First-principles data

According to r2SCAN, tetragonal SrNiGa₃ [I4mm] has an enthalpy of formation of -0.46 eV atom⁻¹.
At the AM05 level, tetragonal V₄MnIr₅ [P4/mmm] (remark: doubtful: it includes the strain energy of another functional's geometry) shows an enthalpy of formation of -0.42 eV atom⁻¹.
At the PBEsol level, trigonal GaB₃N₃P [P3m1] shows an enthalpy of formation of -0.42 eV atom⁻¹.
At the HSE06 level, tetragonal TiVAl₂ [P4/mmm] (remark: doubtful: it includes the strain energy of another functional's geometry) shows an enthalpy of formation of -0.38 eV atom⁻¹.
At the PBEsol level, cubic Ba₂AlBiO₆ [Fm3̄m] shows an enthalpy of formation of -2.36 eV atom⁻¹.
At the r2SCAN+SOC level, PtCu4 [I4/m] shows an enthalpy of formation of -0.10 eV atom⁻¹.
At the r2SCAN level, Co2NiGa3 [P-3m1] (remark: doubtful) shows an enthalpy of formation of -0.26 eV atom⁻¹.
According to r2SCAN, monoclinic NbIr [P2₁/m] (remark: doubtful: it includes the strain energy of another functional's geometry) has an enthalpy of formation of -0.60 eV atom⁻¹.